According to r2SCAN, a-Ta-Ti-O (cation ratio Ta:Ti = 57:43) (remark: a learned potential made the glass) has a total dielectric constant (electronic + ionic) of 23.537.

According to r2SCAN+rVV10, amorphous As20Ge15Se45Te20 (remark: a learned potential made the glass) has a mean Born effective charge (BEC) on arsenic atoms of 1.35 e, a mean Born effective charge (BEC) on germanium atoms of 2.46 e, a mean Born effective charge (BEC) on selenium atoms of -1.31 e and a mean Born effective charge (BEC) on tellurium atoms of -0.25 e.

At the r2SCAN+rVV10 level, a-Hf$_{21}$Si$_{15.2}$Al$_{2.7}$O$_{30.6}$N$_{30.6}$ (remark: a learned potential made the glass) shows a phonon heat capacity C$_v$(500 K) in the harmonic approximation of 0.405 kJ/(kg K) and a phonon heat capacity C$_v$(600 K) in the harmonic approximation of 0.425 kJ/(kg K).

At the r2SCAN+rVV10 level, amorphous In58Sn42 oxide (remark: a learned potential made the glass) shows a mean Born effective charge (BEC) on indium atoms of 3.32 e, a mean Born effective charge (BEC) on oxygen atoms of -2.12 e and a mean Born effective charge (BEC) on tin atoms of 4.03 e.